Simulation summary

| formula | space group | case | functional | remark | electron affinity [eV] | experimental value |
|---|---|---|---|---|---|---|
| AlInSe2 | C2/c | (001) facet, 17.2 Å slab | HSEsol | - | 3.96 | - |
| Al5P4Sb | Cm | (010) facet, 5.9 Å slab | hybrid DFT (HSE06) | - | 4.94 | - |
| InCdTlBr6 | P312 | (11-20) facet, 14.0 Å slab | hybrid DFT (HSE06) | - | 3.89 | - |
| SiSn | P63mc | (11-20) surface, 4.2 Å film, hydrogen-capped | hybrid DFT (HSE06) | - | 2.45 | - |
| SnAgBaNaSe4 | I-4 | (100) facet, 3.7 Å slab | N12-SX | - | 3.41 | - |
| Si2C | I41/amd | (110) facet, 4.6 Å slab | DFT (r2SCAN) | - | 5.22 | - |
| ScSiSe3 | - | thallium replacing silicon (Tl_{Si}) in a sheet, 1 out of 8 | DFT-PBEsol | - | 5.40 | - |
| SnCa3Se4 | - | (110) thin film, roughly 12 Å in thickness, a {100} face of the cubic parent, outermost calcium substituted with magnesium | HISS | - | 3.34 | - |
| SnAg2BeS4 | I-4 | (100) facet, 5.6 Å slab | HISS | - | 3.26 | - |
| Na3CrO4 | I-42m | (100) surface, 5.0 Å film | r2SCAN+rVV10 | - | 2.09 | - |
| SnO2 | P-3m1 | 2D slab, 3 layers thick | optB88-vdW | - | 6.63 | SnO2 (phase not stated): electron affinity 4.3 eV (conduction band minimum relative to vacuum) |
| N2SI2 | P21/c | 2D slab, 1L | r2SCAN+rVV10 | - | 3.82 | - |
| Al2O3 | P21/c | (010) surface, 6.0 Å film | DFT (r2SCAN) | - | 3.34 | Al2O3 (phase not stated): electron affinity 1 eV |
| Sn4GeSe10 | C2/m | sheet, 2 layers | DFT (LDA) | - | 5.64 | - |
| MnTeMoO6 | - | neutral molybdenum vacancy (V_{Mo}) in a sheet, supercell of 36 atoms | HISS | doubtful | 4.80 | - |
| Ti2VO6 | Pnnm | (100) surface, 9.3 Å film | hybrid DFT (HSE06) | - | 4.38 | - |